Simulation summary

SCAN+rVV10 predicts that the Cd-Pt-Ag compound Cd2PtAg [P4/mmm] has a formation enthalpy of -0.20 eV per atom. DFT-PBEsol gives Sr3CaRh6Zn2 [R3m] a formation enthalpy of -0.33 eV per atom. rMS-RPBEl predicts that BiSbOS2 [P4/nmm] (remark: doubtful: it includes the strain energy of another functional's geometry) has a formation enthalpy of -0.46 eV per atom. DFT-r2SCAN gives the scandium gallium nitride ScGaN2 [Pmn2_1] a formation enthalpy of -1.19 eV per atom. DFT (LDA) gives CaGa3Ge [Cm] (remark: doubtful: it includes the strain energy of another functional's geometry) a formation enthalpy of -0.36 eV per atom. optPBE-vdW gives the Ta-Cu compound TaCu2 [P6_3/mmc] a formation enthalpy of 0.25 eV per atom. DFT (LDA) predicts that chalcopyrite CdSiSb2 has a formation enthalpy of 0.08 eV per atom. DFT-HSE06 gives the mercury zinc cadmium selenide HgZnCdSe3 [Cc] a formation enthalpy of -0.65 eV per atom. DFT (LDA) gives Sb2Se [P4/nmm] a formation enthalpy of 0.08 eV per atom. BEEF-vdW predicts that In5B2PSb6 [R3m] (remark: doubtful: it includes the strain energy of another functional's geometry) has a formation enthalpy of 0.22 eV per atom. DFT-r2SCAN gives AlZn2SbSO5 [P1] a formation enthalpy of -1.68 eV per atom. DFT-HSE06 predicts that AgZn2BO4 [I-42m] has a formation enthalpy of -1.54 eV per atom. DFT-PBEsol predicts that CsNa2CeCl6 [R3] has a formation enthalpy of -2.04 eV per atom. r2SCAN+D3(BJ) gives BaSeSO6 [R3] a formation enthalpy of -1.58 eV per atom. r2SCAN+rVV10 gives ilmenite-type zinc metagermanate a formation enthalpy of -1.82 eV per atom. r2SCAN+SOC gives Ti4W [R-3m] a formation enthalpy of 0.05 eV per atom.